Relaxed structures from a DFT study of Al(N(CH3)2)2(Me-amd) adsorbed on Al-terminated NiAl(100)

They can include metastable forms and reference structures, such as a clean host or a free molecule. Learned potentials proposed many of the starting structures, and made any amorphous part.

A slab (Al73C8H21N4Ni54), relaxed in rev-vdW-DF2 with the first 72 atoms held:
160
Lattice="12.2214 0 0 0 12.2214 0 0 0 27.5" pbc="T T F"
Al 2.037 0 6
Al 6.111 0 6
Al 10.184 0 6
Al 0 2.037 6
Al 4.074 2.037 6
Al 8.148 2.037 6
Al 2.037 4.074 6
Al 6.111 4.074 6
Al 10.184 4.074 6
Al 0 6.111 6
Al 4.074 6.111 6
Al 8.148 6.111 6
Al 2.037 8.148 6
Al 6.111 8.148 6
Al 10.184 8.148 6
Al 0 10.184 6
Al 4.074 10.184 6
Al 8.148 10.184 6
Ni 0 0 7.44
Ni 4.074 0 7.44
Ni 8.148 0 7.44
Ni 2.037 2.037 7.44
Ni 6.111 2.037 7.44
Ni 10.184 2.037 7.44
Ni 0 4.074 7.44
Ni 4.074 4.074 7.44
Ni 8.148 4.074 7.44
Ni 2.037 6.111 7.44
Ni 6.111 6.111 7.44
Ni 10.184 6.111 7.44
Ni 0 8.148 7.44
Ni 4.074 8.148 7.44
Ni 8.148 8.148 7.44
Ni 2.037 10.184 7.44
Ni 6.111 10.184 7.44
Ni 10.184 10.184 7.44
Al 2.037 0 8.881
Al 6.111 0 8.881
Al 10.184 0 8.881
Al 0 2.037 8.881
Al 4.074 2.037 8.881
Al 8.148 2.037 8.881
Al 2.037 4.074 8.881
Al 6.111 4.074 8.881
Al 10.184 4.074 8.881
Al 0 6.111 8.881
Al 4.074 6.111 8.881
Al 8.148 6.111 8.881
Al 2.037 8.148 8.881
Al 6.111 8.148 8.881
Al 10.184 8.148 8.881
Al 0 10.184 8.881
Al 4.074 10.184 8.881
Al 8.148 10.184 8.881
Ni 0 0 10.321
Ni 4.074 0 10.321
Ni 8.148 0 10.321
Ni 2.037 2.037 10.321
Ni 6.111 2.037 10.321
Ni 10.184 2.037 10.321
Ni 0 4.074 10.321
Ni 4.074 4.074 10.321
Ni 8.148 4.074 10.321
Ni 2.037 6.111 10.321
Ni 6.111 6.111 10.321
Ni 10.184 6.111 10.321
Ni 0 8.148 10.321
Ni 4.074 8.148 10.321
Ni 8.148 8.148 10.321
Ni 2.037 10.184 10.321
Ni 6.111 10.184 10.321
Ni 10.184 10.184 10.321
Al 4.08 2.065 11.746
Al 6.103 4.077 11.742
Al 10.124 8.117 11.746
Al 2.03 8.151 11.745
Al -0.001 10.2 11.745
Al 2.047 0.028 11.758
Al 6.159 -0.001 11.778
Al 0.006 2.048 11.809
Al 8.182 1.999 11.79
Al 10.202 4.035 11.804
Al 2.022 4.092 11.79
Al 4.039 6.122 11.775
Al 8.139 6.12 11.777
Al 12.21 6.069 11.78
Al 6.106 8.161 11.786
Al 4.103 10.196 11.769
Al 8.138 10.186 11.8
Al 10.198 12.207 11.813
Ni 12.154 8.147 13.045
Ni 4.119 0.063 13.148
Ni 2.089 2.081 13.242
Ni 6.118 2.085 13.193
Ni 8.121 4.046 13.17
Ni 4.081 4.091 13.233
Ni 6.048 6.084 13.178
Ni 4.011 8.173 13.248
Ni 10.176 10.106 13.22
Ni 2.05 10.219 13.19
Ni 0.046 12.174 13.249
Ni 10.181 6.064 13.291
Ni 1.987 6.156 13.299
Ni 6.142 10.204 13.331
Ni 10.238 1.932 13.375
Ni 0.011 4.096 13.386
Ni 8.1 8.193 13.391
Ni 8.261 12.165 13.389
Al 2.104 0.018 14.601
Al 6.106 0.074 14.576
Al 8.145 2.041 14.616
Al 4.111 2.054 14.629
Al 10.14 4.036 14.636
Al 6.112 4.087 14.63
Al 8.081 6.058 14.565
Al 6.012 8.094 14.585
Al 10.174 8.089 14.583
Al 1.985 8.207 14.565
Al 0.055 10.081 14.617
Al 4.076 10.267 14.591
Al 0.082 1.999 14.658
Al 2.075 4.111 14.656
Al 4.04 6.122 14.654
Al 12.205 6.235 14.705
Al 8.114 10.204 14.778
Al 10.359 12.06 14.781
N 0.826 8.79 16.055
C 12.157 7.618 16.397
N 10.703 8.133 16.518
N 8.301 10.235 16.783
Al 10.318 10.096 16.852
H 1.988 10.357 16.864
H 8.715 0.108 17.026
H 10.117 6.132 16.979
H 7.334 8.329 16.972
H 8.849 7.335 17.201
C 1.476 9.45 17.223
H 7.001 11.873 17.241
C 9.922 7.164 17.323
C 8.044 11.555 17.427
H 1.498 6.665 17.516
C 7.397 9.295 17.492
H 6.375 9.712 17.523
H 11.639 0.268 17.744
C 0.437 6.922 17.662
H 2.235 8.801 17.688
H 12.134 5.974 17.839
H 0.728 9.753 17.971
H 10.17 7.22 18.395
H 7.732 9.127 18.531
N 10.882 10.666 18.485
H 8.211 11.481 18.514
H 0.355 7.538 18.575
C 11.495 11.961 18.701
H 0.269 11.871 19.188
H 10.874 0.389 19.355
H 10.21 8.979 19.57
C 10.72 9.941 19.728
H 11.694 9.724 20.219
H 10.119 10.515 20.465

A slab (Al73C8H21N4Ni54), relaxed in rev-vdW-DF2 with the first 72 atoms held:
160
Lattice="12.2214 0 0 0 12.2214 0 0 0 27.5" pbc="T T F"
Al 2.037 0 6
Al 6.111 0 6
Al 10.184 0 6
Al 0 2.037 6
Al 4.074 2.037 6
Al 8.148 2.037 6
Al 2.037 4.074 6
Al 6.111 4.074 6
Al 10.184 4.074 6
Al 0 6.111 6
Al 4.074 6.111 6
Al 8.148 6.111 6
Al 2.037 8.148 6
Al 6.111 8.148 6
Al 10.184 8.148 6
Al 0 10.184 6
Al 4.074 10.184 6
Al 8.148 10.184 6
Ni 0 0 7.44
Ni 4.074 0 7.44
Ni 8.148 0 7.44
Ni 2.037 2.037 7.44
Ni 6.111 2.037 7.44
Ni 10.184 2.037 7.44
Ni 0 4.074 7.44
Ni 4.074 4.074 7.44
Ni 8.148 4.074 7.44
Ni 2.037 6.111 7.44
Ni 6.111 6.111 7.44
Ni 10.184 6.111 7.44
Ni 0 8.148 7.44
Ni 4.074 8.148 7.44
Ni 8.148 8.148 7.44
Ni 2.037 10.184 7.44
Ni 6.111 10.184 7.44
Ni 10.184 10.184 7.44
Al 2.037 0 8.881
Al 6.111 0 8.881
Al 10.184 0 8.881
Al 0 2.037 8.881
Al 4.074 2.037 8.881
Al 8.148 2.037 8.881
Al 2.037 4.074 8.881
Al 6.111 4.074 8.881
Al 10.184 4.074 8.881
Al 0 6.111 8.881
Al 4.074 6.111 8.881
Al 8.148 6.111 8.881
Al 2.037 8.148 8.881
Al 6.111 8.148 8.881
Al 10.184 8.148 8.881
Al 0 10.184 8.881
Al 4.074 10.184 8.881
Al 8.148 10.184 8.881
Ni 0 0 10.321
Ni 4.074 0 10.321
Ni 8.148 0 10.321
Ni 2.037 2.037 10.321
Ni 6.111 2.037 10.321
Ni 10.184 2.037 10.321
Ni 0 4.074 10.321
Ni 4.074 4.074 10.321
Ni 8.148 4.074 10.321
Ni 2.037 6.111 10.321
Ni 6.111 6.111 10.321
Ni 10.184 6.111 10.321
Ni 0 8.148 10.321
Ni 4.074 8.148 10.321
Ni 8.148 8.148 10.321
Ni 2.037 10.184 10.321
Ni 6.111 10.184 10.321
Ni 10.184 10.184 10.321
Al 10.152 4.071 11.75
Al 6.118 8.156 11.744
Al 4.072 10.199 11.741
Al 2.015 0.005 11.79
Al 6.124 0.009 11.767
Al 0.005 1.984 11.768
Al 8.147 2.028 11.805
Al 4.07 2.055 11.785
Al 2.054 4.074 11.752
Al 6.098 4.084 11.775
Al 4.074 6.115 11.759
Al 8.161 6.107 11.775
Al 12.213 6.122 11.758
Al 2.025 8.154 11.773
Al 10.206 8.152 11.813
Al 8.164 10.194 11.772
Al 12.213 10.175 11.812
Al 10.194 12.196 11.8
Ni 12.188 4.035 13.035
Ni 4.079 0.006 13.189
Ni 10.207 2.008 13.237
Ni 6.092 2.057 13.244
Ni 8.147 4.079 13.236
Ni 2.04 6.111 13.2
Ni 6.093 6.15 13.207
Ni 8.137 8.138 13.178
Ni 4.106 8.191 13.18
Ni 2.079 10.184 13.22
Ni 6.078 10.186 13.202
Ni 8.177 0.001 13.297
Ni 2.028 2.071 13.276
Ni 4.064 4.118 13.31
Ni 12.184 0.001 13.421
Ni 10.216 6.068 13.356
Ni 0.018 8.032 13.363
Ni 10.189 10.22 13.379
Al 2.075 0.01 14.625
Al 6.094 0.005 14.594
Al 4.072 2.031 14.647
Al 10.154 4.004 14.617
Al 2.01 4.104 14.593
Al 6.112 4.12 14.622
Al 0.054 5.913 14.626
Al 8.111 6.128 14.615
Al 4.073 6.184 14.605
Al 2.1 8.133 14.616
Al 6.115 8.162 14.622
Al 0.065 10.111 14.601
Al 8.086 10.143 14.564
Al 4.082 10.205 14.627
Al 0.034 2.136 14.655
Al 8.065 2.064 14.707
Al 10.15 8.127 14.653
Al 10.148 0.047 14.773
N 0.778 4.649 16.072
C 12.181 3.381 16.398
N 10.705 3.686 16.512
N 10.089 0.211 16.771
Al 9.434 2.15 16.883
H 1.899 6.25 16.867
H 12.214 0.078 16.987
H 7.985 12.093 17.007
H 10.79 5.752 17.098
C 1.382 5.35 17.238
H 9.011 10.633 17.192
C 10.369 4.794 17.45
H 11.331 10.802 17.353
C 8.943 11.719 17.4
C 11.298 11.905 17.444
H 1.551 2.448 17.55
H 9.276 4.91 17.496
C 0.501 2.758 17.679
H 6.757 2.403 17.827
H 2.135 4.732 17.753
H 12.151 1.862 17.935
H 0.628 5.671 17.972
N 8.738 2.379 18.546
H 10.73 4.59 18.47
H 8.95 11.872 18.492
H 11.285 12.149 18.521
H 0.455 3.43 18.553
C 7.309 2.412 18.781
H 7.002 3.324 19.336
H 6.961 1.54 19.379
H 10.569 2.372 19.602
C 9.483 2.403 19.784
H 9.236 1.54 20.442
H 9.275 3.319 20.38

A slab (Al73C8H21N4Ni54), relaxed in rev-vdW-DF2 with the first 72 atoms held:
160
Lattice="12.2214 0 0 0 12.2214 0 0 0 27.5" pbc="T T F"
Al 2.037 0 6
Al 6.111 0 6
Al 10.184 0 6
Al 0 2.037 6
Al 4.074 2.037 6
Al 8.148 2.037 6
Al 2.037 4.074 6
Al 6.111 4.074 6
Al 10.184 4.074 6
Al 0 6.111 6
Al 4.074 6.111 6
Al 8.148 6.111 6
Al 2.037 8.148 6
Al 6.111 8.148 6
Al 10.184 8.148 6
Al 0 10.184 6
Al 4.074 10.184 6
Al 8.148 10.184 6
Ni 0 0 7.44
Ni 4.074 0 7.44
Ni 8.148 0 7.44
Ni 2.037 2.037 7.44
Ni 6.111 2.037 7.44
Ni 10.184 2.037 7.44
Ni 0 4.074 7.44
Ni 4.074 4.074 7.44
Ni 8.148 4.074 7.44
Ni 2.037 6.111 7.44
Ni 6.111 6.111 7.44
Ni 10.184 6.111 7.44
Ni 0 8.148 7.44
Ni 4.074 8.148 7.44
Ni 8.148 8.148 7.44
Ni 2.037 10.184 7.44
Ni 6.111 10.184 7.44
Ni 10.184 10.184 7.44
Al 2.037 0 8.881
Al 6.111 0 8.881
Al 10.184 0 8.881
Al 0 2.037 8.881
Al 4.074 2.037 8.881
Al 8.148 2.037 8.881
Al 2.037 4.074 8.881
Al 6.111 4.074 8.881
Al 10.184 4.074 8.881
Al 0 6.111 8.881
Al 4.074 6.111 8.881
Al 8.148 6.111 8.881
Al 2.037 8.148 8.881
Al 6.111 8.148 8.881
Al 10.184 8.148 8.881
Al 0 10.184 8.881
Al 4.074 10.184 8.881
Al 8.148 10.184 8.881
Ni 0 0 10.321
Ni 4.074 0 10.321
Ni 8.148 0 10.321
Ni 2.037 2.037 10.321
Ni 6.111 2.037 10.321
Ni 10.184 2.037 10.321
Ni 0 4.074 10.321
Ni 4.074 4.074 10.321
Ni 8.148 4.074 10.321
Ni 2.037 6.111 10.321
Ni 6.111 6.111 10.321
Ni 10.184 6.111 10.321
Ni 0 8.148 10.321
Ni 4.074 8.148 10.321
Ni 8.148 8.148 10.321
Ni 2.037 10.184 10.321
Ni 6.111 10.184 10.321
Ni 10.184 10.184 10.321
Al 4.089 6.128 11.747
Al 4.089 10.166 11.747
Al 6.136 0 11.765
Al 4.078 2.037 11.761
Al 8.127 2.037 11.812
Al 12.2 2.037 11.775
Al 2.011 4.077 11.757
Al 6.136 4.074 11.764
Al 10.165 4.085 11.805
Al 8.177 6.083 11.808
Al 12.205 6.106 11.782
Al 2.048 8.147 11.754
Al 6.114 8.149 11.752
Al 10.197 8.148 11.803
Al 8.176 10.21 11.808
Al 12.204 10.191 11.783
Al 2.009 12.217 11.756
Al 10.165 12.21 11.806
Ni 4.045 4.096 13.15
Ni 4.041 12.196 13.141
Ni 2.04 2.035 13.211
Ni 2.093 6.138 13.162
Ni 6.104 6.162 13.192
Ni 8.153 8.145 13.169
Ni 0.027 8.151 13.223
Ni 6.104 10.137 13.199
Ni 2.091 10.156 13.161
Ni 12.174 0.013 13.283
Ni 6.067 2.042 13.309
Ni 10.145 2.037 13.261
Ni 12.178 4.063 13.279
Ni 4.101 8.147 13.295
Ni 8.187 0.021 13.429
Ni 8.189 4.047 13.433
Ni 10.206 6.046 13.428
Ni 10.209 10.251 13.432
Al 6.031 4.147 14.507
Al 6.023 12.157 14.506
Al 0.089 2.038 14.598
Al 4.015 2.033 14.623
Al 2.062 4.113 14.583
Al 0.104 6.122 14.588
Al 4.072 6.099 14.633
Al 2.053 8.148 14.636
Al 10.191 8.147 14.63
Al 0.104 10.177 14.595
Al 4.07 10.197 14.631
Al 2.062 12.181 14.584
Al 8.116 6.151 14.664
Al 6.156 8.147 14.664
Al 8.117 10.14 14.658
Al 10.225 0.132 14.784
Al 8.006 2.032 14.751
Al 10.227 3.947 14.779
C 11.663 2.042 16.516
N 10.671 0.82 16.676
N 10.681 3.276 16.665
N 7.763 2.017 16.789
H 6.082 0.702 17
H 5.973 3.174 16.996
H 7.491 4.125 17.047
H 12.134 4.81 17.04
H 7.676 12.111 17.028
H 12.098 11.481 17.053
C 7.131 0.792 17.347
C 7.022 3.175 17.352
H 1.159 1.158 17.47
Al 9.512 2.059 17.549
H 1.171 2.914 17.462
C 11.21 4.396 17.484
H 10.46 5.203 17.494
H 10.421 11.127 17.527
C 11.187 11.919 17.501
C 0.514 2.041 17.594
H 7.112 0.838 18.451
H 7.002 3.12 18.454
H 11.426 4.101 18.521
H 11.42 12.219 18.532
H 0.123 2.049 18.628
N 9.457 2.1 19.355
H 9.267 4.21 19.472
H 9.407 -0.001 19.636
C 9.29 3.323 20.122
C 9.371 0.934 20.215
H 8.342 3.317 20.701
H 8.425 0.923 20.797
H 10.111 3.471 20.855
H 10.199 0.899 20.954

A slab (Al73C8H21N4Ni54), relaxed in rev-vdW-DF2 with the first 72 atoms held:
160
Lattice="12.2214 0 0 0 12.2214 0 0 0 27.5" pbc="T T F"
Al 2.037 0 6
Al 6.111 0 6
Al 10.184 0 6
Al 0 2.037 6
Al 4.074 2.037 6
Al 8.148 2.037 6
Al 2.037 4.074 6
Al 6.111 4.074 6
Al 10.184 4.074 6
Al 0 6.111 6
Al 4.074 6.111 6
Al 8.148 6.111 6
Al 2.037 8.148 6
Al 6.111 8.148 6
Al 10.184 8.148 6
Al 0 10.184 6
Al 4.074 10.184 6
Al 8.148 10.184 6
Ni 0 0 7.44
Ni 4.074 0 7.44
Ni 8.148 0 7.44
Ni 2.037 2.037 7.44
Ni 6.111 2.037 7.44
Ni 10.184 2.037 7.44
Ni 0 4.074 7.44
Ni 4.074 4.074 7.44
Ni 8.148 4.074 7.44
Ni 2.037 6.111 7.44
Ni 6.111 6.111 7.44
Ni 10.184 6.111 7.44
Ni 0 8.148 7.44
Ni 4.074 8.148 7.44
Ni 8.148 8.148 7.44
Ni 2.037 10.184 7.44
Ni 6.111 10.184 7.44
Ni 10.184 10.184 7.44
Al 2.037 0 8.881
Al 6.111 0 8.881
Al 10.184 0 8.881
Al 0 2.037 8.881
Al 4.074 2.037 8.881
Al 8.148 2.037 8.881
Al 2.037 4.074 8.881
Al 6.111 4.074 8.881
Al 10.184 4.074 8.881
Al 0 6.111 8.881
Al 4.074 6.111 8.881
Al 8.148 6.111 8.881
Al 2.037 8.148 8.881
Al 6.111 8.148 8.881
Al 10.184 8.148 8.881
Al 0 10.184 8.881
Al 4.074 10.184 8.881
Al 8.148 10.184 8.881
Ni 0 0 10.321
Ni 4.074 0 10.321
Ni 8.148 0 10.321
Ni 2.037 2.037 10.321
Ni 6.111 2.037 10.321
Ni 10.184 2.037 10.321
Ni 0 4.074 10.321
Ni 4.074 4.074 10.321
Ni 8.148 4.074 10.321
Ni 2.037 6.111 10.321
Ni 6.111 6.111 10.321
Ni 10.184 6.111 10.321
Ni 0 8.148 10.321
Ni 4.074 8.148 10.321
Ni 8.148 8.148 10.321
Ni 2.037 10.184 10.321
Ni 6.111 10.184 10.321
Ni 10.184 10.184 10.321
Al 6.149 4.077 11.739
Al 10.198 8.148 11.75
Al 0 10.168 11.745
Al 10.14 0.006 11.772
Al 4.062 1.999 11.751
Al 8.132 2.031 11.812
Al 12.195 2.038 11.773
Al 2.022 4.075 11.753
Al 10.207 4.077 11.778
Al 0.036 6.101 11.78
Al 4.085 6.138 11.763
Al 8.163 6.12 11.758
Al 2.052 8.131 11.79
Al 6.104 8.18 11.8
Al 4.078 10.179 11.818
Al 8.121 10.22 11.784
Al 2.042 12.202 11.777
Al 6.088 12.212 11.808
Ni 4.113 4.075 13.026
Ni 2.011 2.03 13.184
Ni 8.173 4.093 13.226
Ni 10.263 6.137 13.216
Ni 0.002 8.14 13.226
Ni 8.187 8.18 13.177
Ni 1.986 10.159 13.234
Ni 10.2 10.175 13.189
Ni 12.16 12.178 13.168
Ni 6.064 2.033 13.261
Ni 10.154 2.039 13.264
Ni 0.028 4.071 13.313
Ni 2.1 6.068 13.316
Ni 6.128 6.112 13.274
Ni 4.073 8.062 13.33
Ni 4.061 0.019 13.411
Ni 8.056 0.055 13.361
Ni 6.09 10.273 13.4
Al 8.217 6.156 14.54
Al 1.95 0.006 14.598
Al 12.201 1.978 14.605
Al 3.998 2.187 14.58
Al 2.084 4.024 14.602
Al 6.153 4.057 14.567
Al 10.2 4.107 14.626
Al 6.156 8.155 14.617
Al 10.197 8.161 14.627
Al 3.999 10.125 14.623
Al 8.196 10.175 14.591
Al 12.194 10.179 14.627
Al 10.159 12.209 14.609
Al 4.127 5.955 14.693
Al 0.044 6.124 14.657
Al 2.021 8.121 14.655
Al 6.059 0.096 14.807
Al 8.191 2.116 14.772
N 3.312 3.439 16.073
C 4.227 4.6 16.395
N 5.675 4.081 16.495
N 6.042 0.376 16.782
H 2.165 1.895 16.949
Al 6.699 2.307 16.913
H 6.348 6.08 16.861
H 3.919 0.464 16.964
H 7.576 4.815 17.125
H 8.108 12.12 17.083
C 6.507 5.057 17.25
C 2.719 2.791 17.269
H 6.976 10.752 17.318
C 4.783 0.021 17.473
H 2.698 5.592 17.539
H 4.635 11.145 17.476
C 7.12 11.838 17.477
C 3.761 5.326 17.657
H 2.004 3.452 17.784
H 4.303 6.271 17.796
H 3.492 2.486 17.992
H 9.249 2.196 18.187
H 6.283 5.045 18.326
H 4.81 0.364 18.522
H 3.867 4.735 18.584
H 7.102 12.052 18.557
N 7.212 2.467 18.653
C 8.599 2.392 19.057
H 5.292 2.873 19.426
H 8.948 3.339 19.524
H 8.78 1.583 19.799
C 6.337 2.764 19.761
H 6.616 3.709 20.279
H 6.35 1.968 20.538
